Computed values

[rev-vdW-DF2] the reaction HCOOH* → CHOH* + O* on Rh(111) precovered with 9.9 F per nm², 1.01 nm² cell (remark: this method missed its lab check on clean surfaces' barriers; the barrier may be too high, as the path starts above the reactants' lowest state; only an estimate, as no saddle converged; the clean surface's value is doubtful): energy of the transition state less that on the clean surface, both relative to the gas = 0.92 eV
[optB88-vdW//rev-vdW-DF2] reaction Ru(chd)(CO)3* → Ru(chd)(CO)2* + CO* on Ru(10-15) precovered with 5.9 CO per nm², 1.69 nm² cell, chd: 1,3-cyclohexadiene (remark: the same calculation in rev-vdW-DF2 missed its lab check on clean surfaces' barriers; the clean surface was searched harder than the layer; it binds differently on the clean surface): energy of the transition state less that on the clean surface, both relative to the gas = 0.09 eV
[rev-vdW-DF2] SiH₃N(CH₃)₂(ads) → SiH₂N(CH₃)₂(ads) + H(ads) on Si-terminated IrSi(011), axes b < a < c, at an Si precoverage of 7.6 nm⁻², slab area 1.57 × 10⁻¹⁴ cm² per cell (remark: this method missed its lab check on clean surfaces' barriers; the clean surface's value is doubtful): energy of the transition state less that on the clean surface, both relative to the gas = 0.72 eV
[r2SCAN+rVV10//rev-vdW-DF2] reaction Rh(CH2CHCH2)* → Rh* + CH2CHCH2* on Si-terminated MnP-type RhSi(011) (axes b < a < c) precovered with 15.2 Si per nm², slab area 1.58 × 10⁻¹⁴ cm² per cell (remark: the same calculation in rev-vdW-DF2 missed its lab check on clean surfaces' barriers; the saddle has no imaginary mode on a rigid slab; the surface itself rearranges; the clean surface's value is doubtful): energy of the transition state less that on the clean surface, both relative to the gas = -1.17 eV
[rev-vdW-DF2] the reaction (CH3)2NNH2* → CH3N(CH2)NH2* + H* on Mo(110) precovered with 10.7 F per nm², 1.12 nm² cell (remark: this method missed its lab check on clean surfaces' barriers; the layer has a lower arrangement that the search missed; the barrier may be too high, as the path starts above the reactants' lowest state; the layer rearranges into a higher form than its reference, and a lower one may exist): energy of the transition state less that on the clean surface, both relative to the gas = 0.02 eV
[RPBE//rev-vdW-DF2] reaction Ru(acac)2(CO)2* → Ru(acac)2(CO)* + CO* on Al-terminated RuAl(100) precovered with 4.3 C2H5 per nm², 1.61 nm² cell, acac: acetylacetonate (remark: it binds differently on the clean surface): energy of the transition state less that on the clean surface, both relative to the gas = 4.85 eV